## Ga2In3As2Sb3 [R3m]
SOGGA results
remark: doubtful: it includes the strain energy of another functional's geometry
energy of formation: -0.08 eV/atom

## Cu2CrS4 [P-42m], sheet, 1 layer
hybrid DFT (HSE06) results
remark: doubtful: the run may have ended in a false, metastable or unconverged electronic or spin state
computed smallest direct gap: 1.661 eV

## Pd2Ca5 [C2/c]
r2SCAN+D3(BJ)-ATM results
density of states within about 0.4 eV of the Fermi level: 0.559 states/eV per atom

## Ru2CuO6 [P42/mnm], (100) surface, 9.0 Å film
DFT (r2SCAN) results
surface energy: 1.31 J/m2

## Mn3PtNi4 [Cmmm]
r2SCAN+rVV10 results
energy of formation: -0.28 eV/atom

## BaCaZn [P4/nmm], (101) surface, 11.1 Å film
DFT (PBEsol) results
work function: 2.91 eV

## La5YNi4Au4 [P-1]
DFT (PBEsol) results
energy of formation: -0.59 eV/atom

## (110) Al3FeMn2 surface [P4/mmm], film thickness 6.0 Å
vdW-DF results
density of states within about 0.2 eV of the Fermi level: 0.969 states/eV per atom
spin polarisation near the Fermi level: -42.68 %
largest spin moment on one atom: 2.840 μB

## (100) MnMg3O4 surface [I4/mmm], film thickness 8.5 Å
r2SCAN+rVV10 results
remark: not the ground state
net moment: 0.62 μB/atom

## Nb3LiO8 [P1]
DFT (r2SCAN) results
lattice constant a: 3.835 Å
lattice constant b: 6.748 Å
lattice constant c: 6.766 Å

## wolframite-type NbScO4 [P2/c]
hybrid DFT (HSE06) results
shortest distance between two atoms: 1.872 Å

## SnIn2AgAu2 [P-4m2]
OFR2 results
density of states within about 0.4 eV of the Fermi level: 0.357 states/eV per atom